First-principles data

Q: What does optB86b-vdW give for rhombohedral GeTe?
A: The mass density is 6.08 g/cm3 and the ΔE vs. competing phases is -49 meV/atom.
Experiment gives it a density of 6.19 g/cm³ (rhombohedral).

Q: What does r²SCAN give for monoclinic Zr$_2$Y$_2$N$_3$ (31$\bar{1}$) (C2/m) (remark: on (31−1), with the saddle 0.61 eV below the gas)?
A: The H$_2$O dissociation barrier starting from the gas-phase molecule at the r2SCAN level is 0.00 eV.

Task: estimate the r²SCAN result for monoclinic Ta$_4$InBi$_3$O$_{16}$ (211) (P2) (remark: perhaps lowered by a distortion).
Answer: surface energy σ 0.86 J m-2

Q: What does r2SCAN+rVV10 give for monoclinic GdNaBr$_4$ (P2/c)?
A: The net magnetization is 0.00 μB/atom.

Task: estimate the r²SCAN result for rhombohedral Th$_5$C$_4$ (R$\bar{3}$m).
Answer: mass density 10.37 g/cm3, ΔE vs. competing phases 19 meV/atom, cohesion energy 7.07 eV per atom and DOS at E$_F$ 0.43 per eV per atom

Task: estimate the r²SCAN result for hexagonal Zn$_2$Pd$_3$Ba (21$\bar{3}$0) (P6/mmm).
Answer: surface energy σ 1.12 J m-2

Task: estimate the r2SCAN+U+rVV10 result for the (110) surface of CrTiNbO6 (P42nm) (remark: the crystal distorts in a learned potential).
Answer: CBM depth below vacuum (semi-local functional) 5.07 eV and ionization potential (semilocal DFT) 7.14 eV

Task: estimate the r2SCAN+rVV10 result for cubic Hg$_3$MgSe$_4$ (P$\bar{4}$3m).
Answer: particle elongation (Gibbs–Wulff construction) 1, flatness of the Wulff polyhedron 1, average surface energy γ$_{avg}$ of the Wulff particle 0.26 J m-2 and formation energy of a 5 nm nanoparticle -0.453 eV per atom